{"compound": "Y3Ni2RhIn3", "space_group": "P-62m", "method": "DFT-r2SCAN", "field gradient Vzz (Y) [×10²¹ V/m²]": 0.21, "field gradient's asymmetry (Y)": 0.92, "field gradient Vzz (Ni) [×10²¹ V/m²]": 6.35, "field gradient's asymmetry (Ni)": 0.00, "quadrupole coupling size (Ni) [MHz]": 24.9, "highest NQR line (Ni) [MHz]": 12.4}
{"compound": "MnH₂Te₂", "space_group": "C2/m", "method": "r²SCAN+rVV10", "plasma frequency [eV]": 2.80, "rms Fermi velocity [×10⁵ m/s]": 5.51, "resistivity times mean free path [×10⁻¹⁶ Ω m²]": 38.6, "lowest plasma frequency [eV]": 0.22, "highest plasma frequency [eV]": 3.44, "resistivity times mean free path along best axis [×10⁻¹⁶ Ω m²]": 25.6}
{"compound": "Zr6BSb2", "space_group": "P-62m", "method": "DFT-r2SCAN", "plasma frequency [eV]": 2.11, "rms Fermi velocity [×10⁵ m/s]": 3.51, "resistivity times mean free path [×10⁻¹⁶ Ω m²]": 40.6, "lowest plasma frequency [eV]": 1.14, "highest plasma frequency [eV]": 3.27, "resistivity times mean free path along best axis [×10⁻¹⁶ Ω m²]": 17.1}
{"compound": "plutonium titanium oxide (Pu₂Ti₂O₇)", "space_group": "C2/m", "method": "DFT-r2SCAN", "sizes of spin moments (with spin-orbit coupling, Pu) [μB]": 4.17}
{"compound": "Sr2Cu3P4", "space_group": "Ibam", "method": "DFT-r2SCAN", "width of hyperbolic range [eV]": 0.00, "mean interband ε2 from 800 to 2500 nm": 3.7}
{"compound": "TbGaTeO6", "space_group": "P312", "method": "DFT-r2SCAN", "volume [Å³/atom]": 12.3}
{"compound": "Sc₁₄HfTi intermetallic", "space_group": "Amm2", "method": "DFT-r2SCAN", "magnetisation [T]": 0.22, "spin polarisation at Fermi level [%]": -6}
{"compound": "titanium rhodium arsenide (Ti₃Rh₄As₄)", "space_group": "Pm", "method": "DFT-r2SCAN", "volume [Å³/atom]": 16.1}
{"compound": "Sc3ZrSi8", "space_group": "Pmm2", "method": "DFT-r2SCAN", "reflectance (450 nm) [%]": 48, "reflectance (550 nm) [%]": 53, "reflectance (633 nm) [%]": 56, "reflectance (650 nm) [%]": 56}
{"compound": "yttrium tin telluride (Y₃SnTe₂)", "space_group": "Immm", "system": "Mössbauer hyperfine parameters of 119Sn", "method": "r²SCAN+rVV10", "isomer shift against CaSnO3 or SnO2 (Sn) [mm/s]": 1.83, "quadrupole splitting (Sn) [mm/s]": -0.33, "field gradient Vzz (Sn) [×10²¹ V/m²]": 3.74, "field gradient's asymmetry (Sn)": 0.59}
{"compound": "sodium manganese rhodium sulfide (Na₃MnRh₂S₆)", "space_group": "C2/m", "method": "DFT-r2SCAN", "mean Bader charge (Na) [e]": 0.85, "mean Bader charge (Mn) [e]": 1.34, "mean Bader charge (Rh) [e]": 0.64, "mean Bader charge (S) [e]": -0.87}
{"compound": "Ba3Rh2In", "space_group": "P21/c", "method": "DFT-r2SCAN", "formation energy [eV/atom]": -0.34}
{"compound": "ScNb₂Fe₉ intermetallic", "space_group": "R3̄m", "method": "DFT-r2SCAN", "magnetic moment [μB/atom]": 1.51}
{"compound": "Ge4SiSe6", "space_group": "Cc", "method": "DFT-HSE06", "theoretical least direct gap [eV]": 1.82, "theoretical band gap with spin-orbit coupling [eV]": 1.62}
{"compound": "SnGeTe₂", "space_group": "R3̄m", "method": "DFT-HSE06", "theoretical band gap [eV]": 0.43}
{"compound": "NiPt3", "space_group": "Cmmm", "method": "DFT-r2SCAN", "formation energy [eV/atom]": -0.09}